Calculated properties

BeW2 [I4/mcm] by r2SCAN -> compression modulus 281 GPa
TbZn(110)/CaSe(100) junction by r²SCAN+rVV10 -> shortest interatomic distance across the interface 2.97 Å, interfacial dipole energy 1.12 eV
Si(111) with a Pt(111) overlayer by r²SCAN+rVV10 with HSE06 band edges (remark: this method failed a lab check: a barrier's change between two metals on one substrate) -> electron barrier height 0.742 eV, hole barrier height 0.374 eV; vs experiment: Pt on Si: Schottky barrier for electrons = 0.9 eV (n-type), Schottky barrier for holes = 0.25 eV (300 K, p-type)
Mg(0001)/Pb(111) junction by r²SCAN+rVV10 -> interface separation energy 1.09 J/m², shortest interatomic distance across the interface 3.08 Å, contact potential difference Φ(film) − Φ(substrate) 0.244 eV
CaP(10-10) with a TiIr3(100) overlayer by r²SCAN+rVV10 with HSE06 band edges (remark: this method failed a lab check: a barrier's change between two metals on one substrate) -> electron barrier height 0.244 eV, hole barrier height 0.783 eV
CdF2(111) with a TmMg(111) overlayer, coincidence cell 3 by r²SCAN+rVV10 with HSE06 band edges (remark: this method failed a lab check: a barrier's change between two metals on one substrate; 4f levels left out) -> electron barrier height -0.0194 eV, hole barrier height 5.24 eV
CdF2(110)/SiC(110) (F-43m) junction by r²SCAN+rVV10 -> interface separation energy 2.63 J/m², shortest interatomic distance across the interface 1.67 Å, interfacial dipole energy -1.99 eV
Nb3In [P4/mmm] by r2SCAN -> computed band gap Eg 0.0 eV; vs experiment: Nb3In (Pm-3n): band gap = 0 eV (a metal, no gap)